When WMo (space group Cmmm) (+1.6% biaxial strain in the (100) plane) is calculated with EAM (force field), the strain-induced change in total energy is 13.41 meV per atom and the ⟨σ_∥⟩ (tension positive) is 8.315 GPa.
When In₃Ga₅Sb₈ (space group Pm) (ε_[001] = -0.5%, uniaxial) is calculated with GGA-PBE, the strain-induced change in total energy is 0.186 meV per atom and the uniaxial stress σ (positive in tension) is -0.348 GPa.
When Ba₂PbSnO₆ (space group P4/mmm) (-1% (001) biaxial strain) is calculated with GGA-PBEsol, the strain-induced change in total energy is 2.941 meV per atom and the ⟨σ_∥⟩ (tension positive) is -3.054 GPa.
We ran LDA on a 2D slab of ZnIn₂S₄ (uniaxial strain of -1.5% parallel to the shortest primitive vector) and found that its strain-induced change in total energy is 1.117 meV per atom and its in-plane uniaxial stress (+ tensile, − compressive) is -1.340 N/m.
We ran PET-MAD-S 1.6+D3(BJ) (machine-learned potential) on Hf3ZrSe8 (space group P2/m) (+1.5% biaxial strain in the (100) plane) and found that its strain-induced change in total energy is 4.707 meV per atom and its ⟨σ_∥⟩ (tension positive) is 1.910 GPa.
When brucite MgH₂O₂ (+2.25% [0001]/[1-100] shear strain) is calculated with rev-vdW-DF2, the strain-induced change in total energy is 0.460 meV per atom and the shear stress τ is 0.776 GPa.
When Ni₂AsBi (space group P-6m2) (+1.5% (0001) biaxial strain) is calculated with PET-MAD-S 1.6 (machine-learned potential), the strain-induced change in total energy is 3.424 meV per atom and the ⟨σ_∥⟩ (tension positive) is 2.239 GPa.
We ran GGA-PBEsol on Sc₂Ni₂SnS (space group R3m) (+2% biaxial (0001) strain at constant perpendicular cell length) and found that its strain-induced change in total energy is 9.405 meV per atom and its ⟨σ_∥⟩ (tension positive) is 4.448 GPa.
When GaAlP2 (space group P-4m2) (+2.4% biaxial strain in the (110) plane, other dimensions held) is calculated with rSCAN, the strain-induced change in total energy is 14.36 meV per atom and the ⟨σ_∥⟩ (tension positive) is 4.520 GPa.
We ran GGA-PBE on In₂PAs (space group P-4m2) (ε_[100] = +2%, uniaxial) and found that its strain-induced change in total energy is 2.231 meV per atom and its uniaxial stress σ (positive in tension) is 1.423 GPa.
We ran MACE-MPA-0 (machine-learned potential) on Sr₂TiVO₆ (space group P4/mmm) (-0.8% (100) biaxial strain) and found that its strain-induced change in total energy is 1.628 meV per atom and its ⟨σ_∥⟩ (tension positive) is -2.703 GPa.
When ZnS (space group P3m1) (+6.75% shear strain between [1-100] and [11-20]) is calculated with PET-MAD-S 1.6+D3(BJ) (machine-learned potential), the strain-induced change in total energy is 9.377 meV per atom and the shear stress τ is 2.378 GPa.
When Pb₂TiSnO₆ (space group Pmm2) (-1.2% (001) biaxial strain) is calculated with GGA-PBEsol, the strain-induced change in total energy is 2.641 meV per atom and the ⟨σ_∥⟩ (tension positive) is -2.494 GPa.
We ran PBE+D3(BJ) on Ca2H2ClBr (space group P4mm) (-3% biaxial strain in the (001) plane) and found that its strain-induced change in total energy is 7.104 meV per atom and its ⟨σ_∥⟩ (tension positive) is -2.196 GPa.
When Sn₅Ge₃ (space group P-43m) (-2.4% (001) biaxial strain) is calculated with GFN1-xTB (tight binding), the strain-induced change in total energy is 7.415 meV per atom and the ⟨σ_∥⟩ (tension positive) is -1.672 GPa.
When SnSi3C4 (space group P3m1) (+3% biaxial strain in the (0001) plane, other dimensions held) is calculated with GGA-PBEsol, the strain-induced change in total energy is 30.70 meV per atom and the ⟨σ_∥⟩ (tension positive) is 13.15 GPa.
When FeSbO4 (space group F222) (+0.8% biaxial strain in the (100) plane) is calculated with CHGNet 0.3.0 (machine-learned potential), the strain-induced change in total energy is 1.052 meV per atom and the ⟨σ_∥⟩ (tension positive) is 1.554 GPa.
When Ti3Ta3Ru4Cu2 (space group P-3m1) (-2.4% biaxial strain in the (0001) plane) is calculated with PET-OMAD-S (machine-learned potential), the strain-induced change in total energy is 16.91 meV per atom and the ⟨σ_∥⟩ (tension positive) is -7.771 GPa.
When SnGeSi₂O₈ (space group Imm2) (ε_[010] = +0.5%, uniaxial) is calculated with rigid-ion Morse (force field), the strain-induced change in total energy is 0.281 meV per atom and the uniaxial stress σ (positive in tension) is 1.898 GPa.
We ran SevenNet-0 (machine-learned potential) on NaCl-type ScSb (ε_[001] = -1%, uniaxial) and found that its strain-induced change in total energy is 0.704 meV per atom and its uniaxial stress σ (positive in tension) is -0.890 GPa.
When TiAl (space group P-6m2) (-1% (0001) biaxial strain) is calculated with MACE-MPA-0 (machine-learned potential), the strain-induced change in total energy is 2.056 meV per atom and the ⟨σ_∥⟩ (tension positive) is -2.059 GPa.
When InGa₃N₄ (space group Pm) (ε_[010] = -1%, uniaxial) is calculated with PET-OMAD-S (machine-learned potential), the strain-induced change in total energy is 0.891 meV per atom and the uniaxial stress σ (positive in tension) is -2.304 GPa.
When B12GeC2 (space group Cm) (+2.4% uniaxial strain along [001]) is calculated with GGA-PBEsol, the strain-induced change in total energy is 6.387 meV per atom and the uniaxial stress σ (positive in tension) is 10.96 GPa.
We ran GFN1-xTB (tight binding) on InAl₃P₂As₂ (space group Pmm2) (+1.6% strain along [100], no Poisson relaxation) and found that its strain-induced change in total energy is 1.884 meV per atom and its uniaxial stress σ (positive in tension) is 1.661 GPa.
We ran PET-OMat-S (machine-learned potential) on HfWO5 (space group Pm) (-1% biaxial strain in the (010) plane) and found that its strain-induced change in total energy is 3.669 meV per atom and its ⟨σ_∥⟩ (tension positive) is -4.194 GPa.
We ran GGA-PBE on InGa₂As₃ (space group I-4m2) (-1.2% (001) biaxial strain) and found that its strain-induced change in total energy is 2.369 meV per atom and its ⟨σ_∥⟩ (tension positive) is -1.162 GPa.
We ran GGA-PBEsol on CsCdBr₃ (space group P6₃/mmc) (+1% strain along [0001], no Poisson relaxation) and found that its strain-induced change in total energy is 0.195 meV per atom and its uniaxial stress σ (positive in tension) is 0.308 GPa.
We ran PET-OMat-S (machine-learned potential) on Hf₂Ti₃N₅ (space group R-3m) (+2% biaxial (0001) strain at constant perpendicular cell length) and found that its strain-induced change in total energy is 15.27 meV per atom and its ⟨σ_∥⟩ (tension positive) is 11.13 GPa.
We ran PET-OMAD-S (machine-learned potential) on Ge3Si (space group P-3m1) (+0.8% uniaxial strain along [0001]) and found that its strain-induced change in total energy is 0.638 meV per atom and its uniaxial stress σ (positive in tension) is 1.108 GPa.
We ran PBE+D3(BJ) on ceria (CeO₂) (ε_[110] = +2%, uniaxial) and found that its strain-induced change in total energy is 2.489 meV per atom and its uniaxial stress σ (positive in tension) is 2.901 GPa.
We ran PET-OMat-S (machine-learned potential) on Mg₂PbSn₂S₅ (space group I4/mmm) (+1% (001) biaxial strain) and found that its strain-induced change in total energy is 1.807 meV per atom and its ⟨σ_∥⟩ (tension positive) is 1.224 GPa.
When Ba₃Ti₂SnO₉ (space group Cmm2) (ε_[010] = +1.2%, uniaxial) is calculated with rigid-ion Morse (force field) (remark: doubtful), the strain-induced change in total energy is 1.419 meV per atom and the uniaxial stress σ (positive in tension) is 2.837 GPa.